Simulation summary

DFT-PBEsol gives orthorhombic Ta$_2$NbIr$_3$Ga$_3$ (space group Amm2) (ordering with Amm2 symmetry, 0% of pairs unlike) a density of states within about 0.4 eV of the Fermi energy of 0.374 states/eV per atom.
DFT-HSE06 predicts that tetragonal CoTe (space group I$\bar{4}$m2) has a density of states within about 0.4 eV of the Fermi energy of 0.951 states/eV per atom.